Computed values

Crystal	Space group	Theory	Remark	Energy relative to the Pm structure [meV/atom]
ordered Mg0.5Zn0.5O	P3m1	rigid-ion Morse (force field)	-	0.19
PtAu	R-3m	DFT-LDA	doubtful: it includes the strain energy of another functional's geometry	-32.85
Cd4SeTe3	R3m	DFT-LDA	doubtful: it includes the strain energy of another functional's geometry	-0.32
GaAlN2	P3m1	DFT-LDA	-	3.89
ordered In0.75Ga0.25N	P3m1	GFN1-xTB (tight binding)	-	14.42
SiGe	P63/mmc	GGA-PBE	doubtful: it includes the strain energy of another functional's geometry	324.5
TaNbCN	R3m	r2SCAN meta-GGA	doubtful: it includes the strain energy of another functional's geometry	-52.06